First-principles data

## methylated amorphous SiO2 (a model of SiOCH), with 2.8 Si-CH3 and 1.4 OH per nm², reaction O-H* + GeCl4 → O-GeCl3* + HCl, 1.45 nm² cell
optB88-vdW//r²SCAN+rVV10 results
remark: r2SCAN+rVV10 missed its lab check on barriers; one patch of a glass that a learned potential made; the slab may have a lower form
activation barrier relative to the adsorbed state: 1.08 eV
transition-state energy relative to the separated reactants: 0.46 eV

## otherwise clean Si(001)-2x1 strained in plane by +1.5%, reaction BH2* → BH* + H* (decomposition of an adsorbed fragment; the group's H moves to a surface Si atom that is three or more bonds from its site, and its B atom bonds to a surface Si atom that is two bonds from its site) at the two atoms of one dimer (Si-BH2 and Si-H), 2.44 nm² cell
HSE06-D3(BJ)//r²SCAN+rVV10 results
remark: r2SCAN+rVV10 missed its lab check on barriers; a bare dimer is flat rather than buckled in some state; a spin crossing wasn't calculated; on this stretched face a flat dimer may be lower; other bonds change too; the surface rearranged as it relaxed
energy barrier: 1.98 eV
ΔE‡_rev: 2.58 eV